VGa3 (I4/mmm, no. 139), tin dopant on a gallium site (Sn_Ga) (site 2 of 2), 1 of 27 replaced by r2SCAN => lattice constant a 3.722 Å, lattice constant c 8.444 Å, mean distance from the doped site to its 12 nearest neighbours 2.815 Å, change in volume per atom 1.642 %
(010) InGa4NAs4 surface (Cm, no. 8), 5.9 Å thick film by HISS+SOC => ionization energy 5.80 eV
tiemannite (mercuric selenide), tin dopant on a selenium site (SnSe), doped with 25% tin by r2SCAN+D3(BJ) (remark: doubtful: the moment doesn't fit the electron count, so bands are partly filled on this k-mesh) => calculated gap between filled and empty levels 0.000 eV
Ti2Nb4Ni9 (Cm, no. 8) by PBEsol => volume 12.9 Å³ per atom